compound, space group, functional, result
GdZnSbO, P4/nmm, r2SCAN, bulk elastic modulus 72 GPa
monoclinic Na2WF7, No. 15, r2SCAN+U, net magnetic moment μ 0.00 μB per atom
tetragonal NiB2O4, No. 122, r2SCAN+U, net magnetic moment μ 0.19 μB per atom
tetragonal Y2IrIn, No. 123, r2SCAN, DOS at E_F with SOC 0.49 per eV per atom